Calculated properties

Y2Rh2Sb (Immm); r2SCAN; per-atom electron population of the occupied Y(4d) states 2.0; Y 4d-band center vs. EF (occupied states) -2.51 eV; per-atom electron population of the occupied Rh(4d) states 8.5; Rh 4d-band center vs. EF (occupied states) -2.40 eV; per-atom electron population of the occupied Sb(5s) states 1.5; Sb 5s-band center vs. EF (occupied states) -10.39 eV
C5H8N6O (P21/c); r2SCAN+rVV10; per-atom electron population of the occupied N(2p) states 4.0; occupied N 2p band center relative to the valence band maximum -5.22 eV
CsNbO(SO4)2 (Pnma); r2SCAN; per-atom electron population of the occupied Cs(5p) states 6.0; occupied Cs 5p band center relative to the valence band maximum -5.14 eV; per-atom electron population of the occupied Nb(4d) states 2.6; occupied Nb 4d band center relative to the valence band maximum -3.63 eV; per-atom electron population of the occupied S(3p) states 1.2; occupied S 3p band center relative to the valence band maximum -6.05 eV
Ca4In5Ga2 (P2/m); r2SCAN; per-atom electron population of the occupied Ga(4p) states 2.5; Ga 4p-band center vs. EF (occupied states) -2.35 eV
MnNiRuAl (F-43m); r2SCAN; per-atom electron population of the occupied Al(3p) states 2.4; Al 3p-band center vs. EF (occupied states) -3.64 eV
Ba2Ag6Ga3 (P-62m); r2SCAN; per-atom electron population of the occupied Ga(4p) states 2.7; Ga 4p-band center vs. EF (occupied states) -2.07 eV
NaCeTiO4 (P4/nmm); r2SCAN+U; per-atom electron population of the occupied Ce(5d) states 1.2; occupied Ce 5d band center relative to the valence band maximum -4.94 eV; per-atom electron population of the occupied Ce(4f) states 1.2; occupied Ce 4f band center relative to the valence band maximum -0.59 eV; per-atom electron population of the occupied Ti(3d) states 2.0; occupied Ti 3d band center relative to the valence band maximum -5.86 eV
Pb12Ta9O20F29 (I4/m); r2SCAN; per-atom electron population of the occupied O(2p) states 4.9; occupied O 2p band center relative to the valence band maximum -2.37 eV; per-atom electron population of the occupied F(2p) states 5.6; occupied F 2p band center relative to the valence band maximum -3.40 eV